Simulation summary

r2SCAN+SOC run on Ga3AlSb4 [P-4m2], Cd substituting for Ga (site 1 of 2), 1 in 12 finished: substitutional energy = 0.63 eV